First-principles data

Task: estimate the harmonic transition-state theory on RPBE//rev-vdW-DF2 result for the reaction Ru(PhEt)(chd)* → Ru(PhEt)* + chd* on Ru(0001) precovered with 0.6 PhEt per nm² (1.59 nm² cell, PhEt: ethylbenzene, chd: 1,3-cyclohexadiene) (remark: the barrier may be too high, as the path starts above the reactants' lowest state; may be too fast, as any rise to the separated fragments isn't counted; further bonds break past the saddle).
Answer: decadic logarithm of the reactive sticking coefficient at 300 °C in the absence of blocking by the layer -45.3